monoclinic HgZn2Se3 in Cc; the RPA on the rivals' mixture (on r²SCAN's orbitals); energy above the rivals' mixture by the RPA 13 meV per atom
monoclinic HfTe3 in P21/m; the RPA on the rivals' mixture (on r²SCAN's orbitals); energy above the rivals' mixture by the RPA 19 meV per atom
rhombohedral SrCu4As2 in R-3m; the RPA on the rivals' mixture (on r²SCAN's orbitals); energy above the rivals' mixture by the RPA -6 meV per atom